Calculated properties

Crystal; Space group; Functional; V/N [Å³ per atom]
Ti3AuS6; #148; r2SCAN; 19.1